Q: What does vdW-DF3-opt2 give for AgCd2GaSe2S2 (space group Fmm2)?
A: The energy of mixing from AgCd2GaS4 and AgCd2GaSe4 in the I-42m structure is 4.825 meV/atom.